DFT results

ZrPt2S6 [C2/m], -0.5% uniaxial strain along [010] by HSE06+D3 -> volume 20 Å³ per atom
MnZrO3 [R3c] by DFT-r2SCAN -> calculated energy gap 2.9 eV
mercury(I) iodide (HgI) [P6_3mc], at 0.5 GPa by DFT (LDA) (remark: doubtful) -> DOS within ~0.2 eV of EF 0.415 states/eV per atom, average electron speed at the Fermi level 3.573 10⁵ m/s
ErAsO4 [I4_1/a] by MACE-MPA-0 (machine-learned potential) -> formation energy -2.5 eV/atom
V5MoRu4 [P4/mmm] by DFT-PBEsol -> second-order elastic constant C33 414.7 GPa, second-order elastic constant C44 104.8 GPa, Poisson's ratio (Voigt–Reuss–Hill average) 0.327, longitudinal wave speed cL in a polycrystal 6.583 km s⁻¹, polycrystalline transverse sound velocity 3.337 km s⁻¹, Debye characteristic temperature from elastic data 470.2 K
NbNiSi3 [Cmmm], +1.6% uniaxial strain along [001] by HISS -> DOS within ~0.2 eV of EF 0.375 states/eV per atom, strain energy Es 2.619 meV/atom, tension-positive uniaxial stress 3.864 GPa
Ti2PBi [P6_3/mmc] by DFT-PBEsol (remark: without LO-TO splitting) -> highest phonon wavenumber at q = 0 (without LO–TO splitting) 422 1/cm
Fe2As2TeSe [P-1] by PET-OMat-S (machine-learned potential) -> volume 17 Å³ per atom
Tl2Pd3Se4 [Fmmm], on the lattice of Tl2Ni3Se4 by DFT-PBEsol -> DOS within ~0.2 eV of EF 0.210 states/eV per atom
rutile SnO2 [P42/mnm], -3% biaxial strain in the (100) plane by DFT-HSE06 -> conduction-band effective mass 0.25 m₀ [expt.: unstrained SnO2 (P42/mnm): electron mass 0.3 m_e (density-of-states)]
ordered Al0.75Ga0.25N [P3m1] by DFT-PBEsol -> volume 11 Å³ per atom
La2Pt2Pd4B [I4/mmm], +2% biaxial strain in the (001) plane, other dimensions held by PET-MAD-S 1.6 (machine-learned potential) -> strain energy Es 12.15 meV/atom, average in-plane stress (σxx + σyy)/2 (tensile > 0) 5.285 GPa
SnReSe4 [C2/m] by DFT (LDA) -> DOS within ~0.2 eV of EF 0.812 states/eV per atom, near-EF spin polarization 24.11 %, maximum local spin moment 0.738 μ_B
InZrN2 [P4/mmm] by HSE12 -> DOS within ~0.2 eV of EF 0.202 states/eV per atom, average electron speed at the Fermi level 10.75 10⁵ m/s
Y5NiTe4 [I4/m], on the lattice of Y5NiSe4 by MACE-MPA-0 (machine-learned potential) -> second-order elastic constant C44 22.17 GPa, Poisson's ratio (Voigt–Reuss–Hill average) 0.335, longitudinal wave speed cL in a polycrystal 4.919 km s⁻¹, polycrystalline transverse sound velocity 2.448 km s⁻¹, Debye characteristic temperature from elastic data 282.7 K
ZnCd2Sn3O6 [P4mm] by rev-vdW-DF2 -> formation energy -1.1 eV/atom